We ran PBEsol on HSE06 geometries on the vacancy–F complex (Vac_{O}–F_{O}) in monoclinic hafnium dioxide (charge -2, spin 1/2, on the O site with 4 Hf at a mean 2.20 Å and the O site with 3 Hf at a mean 2.08 Å, about C1 symmetry, nucleus: Hf with 6 O at 2.06 to 2.32 Å, with the most spin) and found that its integrated spin magnetization in the atom's Voronoi volume is 0.190 electrons.
We ran transition-state theory on optB88-vdW//r²SCAN+rVV10 on (dimethylamino)trimethylsilane adsorbed on 4H-SiC(0001), with one H on each top Si atom (0.98 nm² cell, gas at 10 Pa) (remark: not checked against measurements; on the hexagonally stacked one of this polytype's two terraces) and found that its log10 of the equilibrium fractional coverage of the molecular (non-dissociated) precursor state at 250 °C, ignoring its reactions is -7.6.
We ran r2SCAN meta-GGA on P substituting for As in aluminum arsenide (zero net charge) and found that its d_P–Al (4 nearest Al) is 2.39 angstrom and its radial force constant k_r between P and each of its 4 nearest Al neighbours is 5.7 eV/Å².
We ran optB88-vdW//r²SCAN+rVV10 on the reaction aniline → NHPh* + H* (by N-H scission, opening one of the surface's Si-Si bonds) on NH2/H-terminated Si(100)-(2×1) (one of each per dimer, all NH2 on the same side of the dimer row) (supercell area of 1.18 nm²) (remark: not checked against measurements) and found that its reaction energy from the separated reactants to the adsorbed products is -0.78 eV.
When the aqueous reaction HF + Si(OH)2(OSiH3)2 → SiH3(OH) + SiF(OH)2(OSiH3) (undissociated molecules at 1 mol/L in pure water, no explicit solvent) is calculated with ωB97M-V/C-PCM//B3LYP-D4 (remark: checked against only a few measurements), the change in Gibbs energy on reaction at 25 °C is -24.1 kJ/mol.
We ran HSE06 ΔSCF on r²SCAN+rVV10 geometries on a Zn atom (bonded to 2 Cl, and to 2 O of the surface) of intact adsorbed ZnCl2 on (101)-oriented α-cristobalite SiO2 with a single-silanol surface concentration of 4.9 × 10¹⁴ cm⁻² (areal coverage of 0.61 per square nanometer) (remark: not checked against measurements) and found that its XPS chemical shift of Zn 2p3/2 vs. Zn bonded to 2 Cl in ZnCl2(g) is -2.41 eV.
We ran ωB97X-D3(BJ) on gaseous Zr(NEt2)4 (name: tetrakis(diethylamido)zirconium) and found that its vibrational zero-point energy is 15.163 eV.
We ran B3LYP-D4/C-PCM on Si(CH3)3-NHSiH3 (solvent: water) (bond at the dash intact, prior to any attack) and found that its internuclear distance of the scissile Si–N bond to the leaving group is 1.749 angstrom.
When the decomposition of adsorbed SiHN(C(CH3)(NCH3))(CH3) to adsorbed Me-amd and SiH on Si-terminated IrSi(011) (lattice parameters b < a < c) (Me-amd: N,N'-dimethylacetamidinate) is calculated with harmonic transition-state theory on RPBE//rev-vdW-DF2 (remark: the saddle has no imaginary mode on a rigid slab), the log10 k_f(200 °C) in s⁻¹ is 3.9, the log10 k_f(300 °C) in s⁻¹ is 5.3, the log10 k_f(400 °C) in s⁻¹ is 6.4 and the common logarithm of the rate constant of the back reaction in s⁻¹ per site, at 300 °C and unit coverages is 6.4.
When an O atom (bonded to 1 In, 1 Ga and 2 Zn; 3.87 Å from the defect) at interstitial H (charge -1; as H on metal; nearest metals Ga at 1.7 Å, Ga at 2.0 Å, Zn at 2.9 Å, Ga at 2.9 Å and Ga at 3.4 Å) in reduced-density amorphous InGaZnO4 (ρ = 5.53 g cm⁻³) is calculated with r2SCAN meta-GGA (remark: such values missed their lab check; a learned potential made the glass; usually not the lowest form at this charge; includes a lasting rearrangement of the glass), the ¹⁷O quadrupolar coupling constant C_Q is -1.64 MHz and the η (EFG) is 0.85.
When S substituting for O in monoclinic gallia (net charge +2, at the O lattice position having 3 Ga atoms 1.84 to 1.94 Å away) is calculated with r2SCAN meta-GGA (remark: such values missed their lab check), the ΔE_B(O 1s) w.r.t. perfect bulk (initial-state approx., 1 atom, 1.7 Å from defect center) is 2.76 eV, the initial-state O 1s core-level binding-energy shift relative to the perfect crystal (single atom 2.8 Å from the defect center, lower value of the 2 inequivalent sites at that distance) is 0.57 eV, the initial-state O 1s core-level shift (CLS, binding-energy scale) from pristine bulk for one atom in the shell 2.8 Å from the defect center, higher in value of the shell's 2 site classes is 0.72 eV, the ΔE_B(O 1s) w.r.t. perfect bulk (initial-state approx., 1 atom, 2.9 Å from defect center) is 0.83 eV, the initial-state O 1s core-level shift (CLS, binding-energy scale) from the perfect lattice for one atom in the shell 3.0 Å from the defect center, ranked 3rd of the shell's 3 site classes by decreasing value is 0.55 eV and the initial-state ΔE_B(O 1s) w.r.t. perfect crystal (one atom at r = 3.0 Å from defect center, 2nd highest value of 3 site types at this r) is 0.67 eV.
When the gas-phase reaction MoHCp(CO)3 → MoCp(CO)3 + H is calculated with a collision-limit estimate on PBE0-D3(BJ) with Lindemann falloff (remark: not checked against measurements), the log10 of the upper-bound rate coefficient in s⁻¹ (300 °C, 100 Pa N2 buffer gas) is -8.8.